compound  symmetry  system  theory  remark  result  measured
NbVN2  Pmm2  -  MACE-MPA-0 (machine-learned potential)  without LO-TO splitting  top zone-centre optical mode 540 cm⁻¹  -
MgCdZn2O4  Cm  +1% biaxial strain in the (001) plane  DFT-PBE  -  hole eff. mass (directional harmonic avg.) 0.582 m_0; energy relative to the unstrained structure 0.939 meV/atom; mean in-plane normal stress in the tension-positive convention 1.402 GPa  -
W4Se7Te  P3m1  -  PBE+D3(BJ)  -  calculated energy gap 0.68 eV  -
GeSi5  Pm  -  HSE06@PBE  -  calculated min. direct gap 1.216 eV  -
PbCl2  P3m1  -  rVV10  -  single-crystal elastic constant C33 17.86 GPa; single-crystal elastic constant C44 11.21 GPa; ν (Hill average) 0.336  PbCl2 (orthorhombic, Pnma): Poisson's ratio = 0.342 (single crystal, 298 K, isotropic Hill average from single-crystal elastic constants, Brillouin scattering)
TiLi3  Pm-3m  -  WC  without LO-TO splitting  top zone-centre optical mode 402 cm⁻¹  -
HgZnSSe  P3m1  -  Stillinger-Weber (force field)  without LO-TO splitting  top zone-centre optical mode 425 cm⁻¹  -
GeSi2C2Sn  Imm2  -  MACE-MPA-0 (machine-learned potential)  -  bulk elastic modulus 86 GPa  -
BaSiN2  P3m1  constrained to the PbSiN2 lattice  PBE+D3(BJ)  -  average distance from each atom to its closest neighbor 1.909 Å; average nearest-neighbor distance at the 3-coordinate Ba site 2.382 Å  -
Ba4ZrTiSn2O12  I4/mmm  +2% biaxial strain in the (100) plane  rigid-ion Morse (force field)  -  volume 14.3 Å^3/atom  -
LaPb2NbO6  Amm2  -  HSE06@PBE  -  calculated energy gap 3.88 eV  -
MnFe2Pt3Ni6  Pmm2  -  PET-OMat-S (machine-learned potential)  -  volume 12.5 Å^3/atom  -